{"formula": "neodymium manganese oxide NdMnO4", "sg": "I4_1/amd", "xc": "r2SCAN+U", "electron density-of-states effective mass [mₑ]": 10, "N_C (300 K) [cm^-3]": 8.3e+20, "splitting between the lowest CB and the next like-spin CB [eV]": 0.33, "effective hole mass [mₑ]": 3.7, "effective hole mass for density of states calculations [mₑ]": 8.0, "effective density of states in the valence band at 300 K [cm^-3]": 5.6e+20}
{"formula": "C7H8Br3N", "sg": "P21/c", "xc": "r2SCAN+rVV10 shifted to the HSE06 gap", "refractive index at 589 nm in a direction 29° from the a axis": 1.83, "RI at 589 nm (along b)": 1.95, "refractive index at 589 nm at 38° to the c axis": 2.05}
{"formula": "C13H15Cl2NO2", "sg": "P-1", "xc": "r2SCAN+rVV10", "hole effective mass at 10° from [1−1−1] [mₑ]": 5.9, "hole effective mass at 17° from the a* axis [mₑ]": 11}
{"formula": "thallium molybdenum fluoride TlMoF4", "sg": "C2/c", "xc": "r2SCAN+U", "effective mass of holes at 7° to the a-axis [mₑ]": 2.0, "hole effective mass along the b axis [mₑ]": 6.0, "effective mass of holes at 7° to the ab-plane normal [mₑ]": 9.2}